When Rh5Ni4 (C2/m) is calculated with GGA-PBEsol, the avg. NN distance at the Rh site (12 neighbors) is 2.587 angstrom.